Simulation summary

Compound; Symmetry; System; Theory; Result
Zn3CoFe8O16; P-4m2; -; r2SCAN; "crystal density 5.34 g cm⁻³; formation energy with respect to competing phases 30 meV per atom; cohesive energy (E_coh) 4.88 eV per atom"
Cu2MgGeTe4; I-4; -; r2SCAN; ε_elec from r2SCAN 14.13
thortveitite-type yttrium disilicate; -; temperature: 300, mass of: Y, mass: 114.8; Boltzmann equation in r2SCAN, with Y's mass set to 114.8; "share of κ_lat due to interband phonon tunnelling at room temperature (r2SCAN, Boltzmann equation, mass substitution on one element) 3.19 %; r2SCAN BTE 4ph share of heat-carrying phonon scattering at room temperature with mass substitution on one element 13.6 %; mean free path above which phonons carry half of the heat at room temperature (Boltzmann transport equation, r²SCAN, altered mass for one element) 41.5 nm; lattice thermal conductivity along the a axis at room temperature from the Boltzmann transport equation in r2SCAN with the atomic mass of one element changed 10.41 W/(m·K); κL along b at room temperature (r2SCAN, phonon BTE, modified mass for one element) 5.93 W/(m·K); c-axis lattice thermal conductivity at room temperature from the Boltzmann transport equation in r2SCAN with the atomic mass of one element altered 8.12 W/(m·K)"
Ti4CrBi2; I4/mcm; gap: HSE06; r2SCAN+rVV10, with independent particles; "absorber thickness for OD = 3 at λ = 193 nm 47 nm; 193 nm refractive index (RI) of the film 1.23; film k at 193 nm 2.34"